Zr5Ge2Si2 (Cmce, #64); r2SCAN meta-GGA (remark: elastically unstable); density: 6.30 g/cm³
Sr2PdAu3Ge4 (P-4m2); r2SCAN meta-GGA; density: 9.15 g/cm³; hydrostatic bulk modulus: 82.0 GPa
CuGaO2 (I-42d, #122); r2SCAN meta-GGA; density: 5.85 g/cm³; vs expt.: CuGaO2 (R-3m): density = 6.034 g/cm³ (X-ray)
Ni3Sn (Fm-3m); r2SCAN meta-GGA (remark: elastically unstable); density: 9.71 g/cm³